Computed values

We ran BEEF-vdW on intermetallic Hf2CuAl (Pmmm) and found that its density of states within about 0.2 eV of the Fermi energy is 0.841 states/eV per atom and its Fermi velocity averaged over the Fermi surface is 3.539 10⁵ m/s.
We ran LDA on gallium telluride (Ga2Te5) (I4/m) and found that its lowest optical phonon frequency at Γ (imaginary shown as negative) is 61.31 cm⁻¹.
When intermetallic ScAl2 (P6/mmm) is calculated with PBEsol, the lowest optical phonon frequency at Γ (imaginary shown as negative) is 135.4 cm⁻¹.
When scandium rhodium silicide (ScRh2Si2) (Fmmm) is calculated with PBEsol, the density of states within about 0.4 eV of the Fermi energy is 0.426 states/eV per atom.
When intermetallic TaMnIrAl (F-43m) (+1.5% uniaxial strain along [111], other dimensions held) is calculated with MACE-MPA-0 (machine-learned potential) (remark: without LO-TO splitting), the highest-frequency Γ mode without LO–TO splitting is 287 cm⁻¹.
When K2BaTa2O7 (I4/mmm) is calculated with MACE-MPA-0 (machine-learned potential) (remark: without LO-TO splitting), the highest-frequency Γ mode without LO–TO splitting is 800 cm⁻¹.
When Ti3Mo3Ge2Si (P-62m) (+1% uniaxial strain along [0001]) is calculated with HSE06 (remark: without LO-TO splitting), the highest-frequency Γ mode without LO–TO splitting is 448 cm⁻¹.
We ran PET-OMat-S (machine-learned potential) on barium calcium molybdenum oxide (BaCaMo4O8) (Amm2) (+3.6% uniaxial strain along [001]) (remark: doubtful: it relaxed to a cell whose proportions differ from the given one's by over 8%; without LO-TO splitting) and found that its highest-frequency Γ mode without LO–TO splitting is 579 cm⁻¹.
When Cs2PbSe2O8 (R-3m) (on the lattice of Rb2PbSe2O8) is calculated with PBEsol (remark: without LO-TO splitting), the highest-frequency Γ mode without LO–TO splitting is 897 cm⁻¹.
We ran HSE06 on indium aluminum arsenide (In3Al2As5) (R3m) (at 2 GPa) and found that its cell length a is 4.155 Å, its c is 51.03 Å, its ρ is 5.047 g/cm³, its average nearest-neighbor distance ⟨d_NN⟩ is 2.516 Å, its smallest first-neighbour distance of arsenic is 2.429 Å and its largest As–ligand distance in the first coordination shell is 2.623 Å.
We ran CAM-B3LYP on magnesium cadmium telluride (MgCd3Te4) (Pmm2) and found that its calculated band gap E_g is 4.34 eV.
We ran PBEsol on Ta2NbSb (Ama2) and found that its electrical resistivity at 300 K is 57.0 μΩ cm.
When intermetallic Zr3Ga (P6_3/mmc) is calculated with r2SCAN, the lowest optical phonon frequency at Γ (imaginary shown as negative) is 87.88 cm⁻¹.
We ran r2SCAN on SrCu2Al3 (P6/mmm) and found that its formation energy from the elements is -0.32 eV atom⁻¹.
When V2Mn3Al (Cmmm) (+1.6% uniaxial strain along [100], other dimensions held) is calculated with PBEsol (remark: doubtful), the lowest optical phonon frequency at Γ (imaginary shown as negative) is 176.8 cm⁻¹.
When Sc3PdO (I4/mcm) is calculated with r2SCAN+rVV10, the density of states within about 0.2 eV of the Fermi energy is 0.822 states/eV per atom.
We ran PET-OMat-S (machine-learned potential) on titanium ruthenium iron germanide (TiRuFeGe) (F-43m) and found that its bulk elastic modulus is 216 GPa.
When intermetallic YRuAl (P-6m2) is calculated with PBEsol, the lowest optical phonon frequency at Γ (imaginary shown as negative) is 108.6 cm⁻¹.
When indium aluminum phosphide (InAl2P3) (I-4m2) (on the lattice of InAl2As3) is calculated with HSE06, the calculated band gap E_g is 2.22 eV.
We ran r2SCAN on zirconium nitride (Zr2N) (P4_2/mnm) and found that its mean atomic volume is 16.1 Å^3/atom.
When manganese nickel phosphide (MnNiP4) (P2/m) is calculated with r2SCAN (remark: without LO-TO splitting), the highest-frequency Γ mode without LO–TO splitting is 487 cm⁻¹.
We ran LDA on zirconium tantalum silicide (Zr5TaSi4) (P4/m) and found that its calculated band gap E_g is 0.00 eV.
We ran PBEsol on GeSi5 (P3m1) and found that its formation energy from the elements is 0.01 eV atom⁻¹.
When magnesium cadmium mercury telluride (MgCd3Hg2Te6) (P3m1) (+1.2% uniaxial strain along [1-100]) is calculated with PBEsol, the mean atomic volume is 34.3 Å^3/atom.
When lanthanum silver oxide (LaAgO) (P4/nmm) is calculated with SevenNet-0 (machine-learned potential), the bulk elastic modulus is 57 GPa.
We ran r2SCAN on HfZrSiGeO8 (I-4m2) and found that its direction-averaged hole mass m_h (harmonic mean) is 2.785 m_e, its highest phonon frequency at q = 0 for the cell used in the calculation is 979.6 cm⁻¹ and its energy of mixing ΔE_mix (reference states: HfZrGe2O8 and HfZrSi2O8, both in space group I-4m2) is 6.149 meV per atom.
When LuHOSe (P2_1/m) is calculated with r2SCAN, the mean atomic volume is 15.8 Å^3/atom.
When intermetallic MgCaPt2Al2 (P-3m1) is calculated with r2SCAN, the c-axis resistivity–mean free path product is 18.06 10⁻¹⁶ Ω m².
We ran PBEsol on intermetallic MgYAu2 (Fm-3m) and found that its formation energy from the elements is -0.78 eV atom⁻¹.
When Mg2In3GaO8 (R-3m) (-2.4% biaxial strain in the (11-20) plane) is calculated with r2SCAN, the ΔE vs. the undeformed cell is 12.06 meV per atom and the mean in-plane normal stress in the tension-positive convention is -6.635 GPa.
When Na3Ba3P2Sb (P-62m) is calculated with PBEsol, the lowest optical phonon frequency at Γ (imaginary shown as negative) is 56.55 cm⁻¹.
When RbBrF2 (R-3m) is calculated with r2SCAN, the cell length a is 4.617 Å, the c is 17.56 Å, the ρ is 3.124 g/cm³, the average nearest-neighbor distance ⟨d_NN⟩ is 2.190 Å, the smallest first-neighbour distance of rubidium is 2.830 Å and the largest Rb–ligand distance in the first coordination shell is 2.830 Å.